HSE06 gives orthorhombic Hf₂Zr₂CN (Cmmm, orthorhombic) a calculated E_g of 0.0 eV.
LDA gives a (112̄0) slab of rhombohedral B₄PAs₂Sb (R3m, rhombohedral) (slab thickness = 3.4 Å) an electron affinity of 4.3 eV.
r2SCAN predicts that WMo3P6SbAs (Cm) has a DOS within ~0.4 eV of E_F of 0.194 states/eV per atom, a G_VRH of 120.2 GPa, a modulus of elasticity (Hill average) of 291.6 GPa, an alloy formation enthalpy from the Cm parent compounds WMo₃P₆As₂ and WMo₃P₆Sb₂ of 2.717 meV atom⁻¹, a Voigt-Reuss-Hill Poisson ratio ν_VRH of 0.212 and a v_L (polycrystal) of 6.646 km s⁻¹.
HSE06 predicts that a (110) slab of Heusler HfPd₂Sn (slab thickness = 6.9 Å) has a work function φ of 4.3 eV.
HSE06 gives Sn_Ge× (next to 1 Se and 5 Te) in monoclinic Sn₂Ge₄SeTe₅ (Pm, monoclinic) (cell size N_atoms = 24) a calculated largest gap near E_F of 0.355 eV and a calculated E_LUMO − E_HOMO of 0.355 eV.
MACE-MPA-0 (machine-learned potential) gives tetragonal RbSn₂Cl₅ (I4/mcm, tetragonal) a G_VRH of 5.57 GPa, a modulus of elasticity (Hill average) of 13.79 GPa, an elastic stiffness constant C11 of 14.54 GPa, an elastic stiffness constant C12 of 7.37 GPa, an elastic stiffness constant C13 of 4.67 GPa and an elastic stiffness constant C33 of 16.40 GPa.
vdW-DF3-opt2 gives a (101̄0) slab of trigonal Ti₆In₂O (P3̄m1, trigonal) (slab thickness = 20.3 Å) (remark: doubtful: it includes the strain energy of another functional's geometry) a surface energy γ of 1.8 J/m2.
r2SCAN predicts that a neutral Te vacancy in AuCu2GaTe4 (I-42m) (32-atom cell) has a DOS within ~0.4 eV of E_F of 0.480 states/eV per atom.
r2SCAN gives As substituting for Sn in IrSn2 (Fm-3m) (1 in 16) a DOS within ~0.4 eV of E_F of 0.396 states/eV per atom.
rVV10 gives an atomically thin sheet of orthorhombic CrSeI (Pmmn, orthorhombic) (1 layer thick) a cleavage energy E_cl of 0.3 J/m2.
TM predicts that monoclinic Hf₃ZrTa₂W₂Si₄ (Pm, monoclinic) has a DOS within ~0.4 eV of E_F of 0.274 states/eV per atom.
PET-OMat-S (machine-learned potential) gives V_Ir× in orthorhombic Ti₃Ir (Immm, orthorhombic) (36-atom simulation cell, Ti-rich chemical potentials) a formation energy E_f of 1.2 eV.
HISS predicts that Ga_Ge (site 1 of 3) in tetragonal La₂Ni₃AlGe₄ (P4̄m2, tetragonal) (doped with 12.5% gallium) has a DOS within ~0.4 eV of E_F of 0.292 states/eV per atom.
HLE17 predicts that Ta_Hf in tetragonal strontium hafnate (doped with 12.5% tantalum) has a calculated largest gap near E_F of 3.931 eV and a calculated E_LUMO − E_HOMO of 0.000 eV. In experiments on undoped SrHfO3 (cubic perovskite, Pm-3m), the band gap is 6.1 eV.
r2SCAN predicts that Ge substituting for Te in CuAlTe2 (I-42d) (12.5% Ge) has a c-axis lattice parameter of 11.90 Å, a mean dopant–neighbour distance over the 4 closest atoms of 2.433 Å and a lattice volume change on a per-atom basis of -2.531 %.
HSE06 gives monoclinic Lu₄AlGa₃C₄ (Cm, monoclinic) a formation energy per atom of -0.5 eV atom⁻¹.